First-principles data

According to r²SCAN, P at a vacancy trap on the Ta sublattice of hexagonal TaN (space group #187) (P in 2-fold N coordination) (remark: rough, from a coarse k-mesh) has a trace of the relaxation volume tensor of 0.4 Å^3. According to PBEsol on HSE06 geometries, silicon-site boron complexed with silicon-site magnesium (B_Si–Mg_Si) in 4H-SiC (space group #186) (4H polytype, charge 0, spin 3/2, on the quasi-cubic site of Si and the quasi-cubic site of Si, about C1 symmetry, nucleus: C with 1 B at 1.77 Å and 3 Si at 1.89 to 1.90 Å, 2.62 Å from the atom with the most spin) (remark: the ground state is unsure) has an A_iso(¹³C) of 15.4 MHz, a ¹³C anisotropic hyperfine parameter b (A∥ = a + 2b) of 3.24 MHz and an atomic spin population (Voronoi partitioning) of 0.120 electrons. At the r²SCAN level, the (101̄0) hexagonal Si surface (space group #194) (hexagonal-diamond structure, 19.9 Å slab, relaxed in the 1×1 cell, cut between atomic planes 2.21 Å apart) shows an E_vac − EF of 4.77 eV. Measurements on Si (Fd-3m) find a work function of 4.85 eV (intrinsic). According to r2SCAN+rVV10, a freestanding (111)-oriented cubic fluorite CeO₂ (Fm-3m) film 5 cation layers thick (3 O replaced by 2 F apiece on each surface per 51 Å² cell) (remark: not checked against measurements) has a tensile surface stress along the 7.67 Å in-plane lattice vector (compression negative) of -0.18 N/m, a surface stress component perpendicular to the 7.67 Å axis (positive in tension) of -0.20 N/m and a magnitude of the shear component of the surface stress along the 7.67 Å axis of 0.02 N/m.